Computed values

HSE03 gives the Cd₂HgS₂Te(112̄0) surface (#156) (6.4 Å slab) an electron affinity χ of 3.9 eV.